Task: estimate the r2SCAN+rVV10 result for Ge$_{2}$IrTe$_{2}$Se$_{2}$ [C2/m, no. 12].
Answer: zz component of the Se electric-field-gradient tensor in its principal axis system -21.3 ×10²¹ V/m² and asymmetry parameter η of the Se EFG tensor 0.52

Q: What does r2SCAN+rVV10 give for Ca$_{5}$P$_{2}$ [C2/c, no. 15]?
A: The zz component of the P electric-field-gradient tensor in its principal axis system is -1.97 ×10²¹ V/m² and the asymmetry parameter η of the P EFG tensor is 0.75.